Calculated properties

Task: estimate the DFT-r2SCAN result for an In atom (bonded to 5 O; 2.48 Å from the defect) at an O vacancy (charge +2; the missing O was bonded to 3 In and 1 Zn; nearest metals In at 2.3 Å, In at 2.5 Å, In at 2.6 Å, In at 2.8 Å and Zn at 2.9 Å) in a-InZnO (In:Zn = 2:1) (remark: not checked against measurements; a learned potential made the glass; includes a lasting rearrangement of the glass; without the cell's charged background, about 0.2 eV higher per unit of positive charge; with the core hole its sign may differ).
Answer: In 1s binding energy shift in the initial-state approximation, relative to the In mean in the pristine film -0.08 eV and In 1s binding energy shift in the initial-state approximation, relative to the same atom without the defect -0.33 eV

Task: estimate the DFT-r2SCAN result for an In atom (bonded to 5 O; 3.05 Å from the defect) at an O vacancy (charge +2; the missing O was bonded to 2 In and 1 Zn; nearest metals Zn at 2.2 Å, In at 2.6 Å, In at 2.6 Å, Zn at 2.9 Å and In at 3.1 Å) in a-InGaZnO (In:Ga:Zn = 3:1:2) (remark: not checked against measurements; a learned potential made the glass; without the cell's charged background, about 0.2 eV higher per unit of positive charge; with the core hole its sign may differ).
Answer: In 1s binding energy shift in the initial-state approximation, relative to the In mean in the pristine film 0.32 eV and In 1s binding energy shift in the initial-state approximation, relative to the same atom without the defect 0.10 eV

Task: estimate the DFT-r2SCAN result for an In atom (bonded to 6 O; 2.60 Å from the defect) at interstitial H (charge +1; as a hydroxyl; nearest metals In at 2.6 Å, Ga at 2.7 Å, In at 2.7 Å, In at 2.9 Å and In at 3.0 Å) in amorphous In-Ga-Zn oxide (In:Ga:Zn = 3:1:1) (remark: not checked against measurements; a learned potential made the glass; without the cell's charged background, about 0.2 eV higher per unit of positive charge; with the core hole its sign may differ).
Answer: In 1s binding energy shift in the initial-state approximation, relative to the In mean in the pristine film 0.35 eV and In 1s binding energy shift in the initial-state approximation, relative to the same atom without the defect 0.20 eV

Task: estimate the DFT-r2SCAN result for an In atom (bonded to 5 O; 2.79 Å from the defect) at interstitial H (charge -1; as a hydroxyl; nearest metals Zn at 2.5 Å, In at 2.7 Å, In at 2.8 Å, In at 3.0 Å and Zn at 3.1 Å) in amorphous In-Ga-Zn oxide (In:Ga:Zn = 2:1:2) (remark: not checked against measurements; a learned potential made the glass; metals trap two of the electrons, and in HSE06 such forms are almost never as stable as charge +1; includes a lasting rearrangement of the glass; without the cell's charged background, about 0.2 eV higher per unit of positive charge; with the core hole its sign may differ).
Answer: In 1s binding energy shift in the initial-state approximation, relative to the In mean in the pristine film 0.42 eV and In 1s binding energy shift in the initial-state approximation, relative to the same atom without the defect 0.39 eV

Q: What does DFT-r2SCAN give for an In atom (bonded to 6 O; to 5 O without the defect; 2.84 Å from the defect) at an O vacancy (charge +2; the missing O was bonded to 2 In and 2 Zn; nearest metals Zn at 2.2 Å, Zn at 2.2 Å, Ga at 2.7 Å, In at 2.8 Å and In at 2.9 Å) in a-InGaZnO (In:Ga:Zn = 1:1:4) (remark: not checked against measurements; a learned potential made the glass; without the cell's charged background, about 0.2 eV higher per unit of positive charge; with the core hole its sign may differ)?
A: The In 1s binding energy shift in the initial-state approximation, relative to the In mean in the pristine film is 0.06 eV and the In 1s binding energy shift in the initial-state approximation, relative to the same atom without the defect is 0.36 eV.

Q: What does DFT-r2SCAN give for an In atom (bonded to 6 O; to 5 O without the defect; 2.80 Å from the defect) at interstitial H (charge -1; as a hydroxyl; nearest metals Ga at 2.5 Å, In at 2.7 Å, In at 2.8 Å, In at 3.0 Å and In at 3.1 Å) in amorphous In-Ga oxide (In:Ga = 2:1) (remark: not checked against measurements; a learned potential made the glass; it may ionize in a larger cell; metals trap two of the electrons, and in HSE06 such forms are almost never as stable as charge +1; includes a lasting rearrangement of the glass; without the cell's charged background, about 0.2 eV higher per unit of positive charge; with the core hole its sign may differ)?
A: The In 1s binding energy shift in the initial-state approximation, relative to the In mean in the pristine film is -0.10 eV and the In 1s binding energy shift in the initial-state approximation, relative to the same atom without the defect is -0.01 eV.

Task: estimate the DFT-r2SCAN result for an In atom (bonded to 5 O; 2.98 Å from the defect) at an O vacancy holding one H (charge -1; as H on metal; the missing O was bonded to 5 Zn; nearest metals Zn at 1.8 Å, Zn at 1.9 Å, Zn at 2.1 Å, Zn at 2.2 Å and Zn at 2.3 Å) in a-InZnO (In:Zn = 1:2) (remark: not checked against measurements; a learned potential made the glass; it may ionize in a larger cell; metals trap two of the electrons, and in HSE06 such forms are almost never as stable as charge +1; without the cell's charged background, about 0.2 eV higher per unit of positive charge; with the core hole its sign may differ).
Answer: In 1s binding energy shift in the initial-state approximation, relative to the In mean in the pristine film 0.27 eV and In 1s binding energy shift in the initial-state approximation, relative to the same atom without the defect 0.04 eV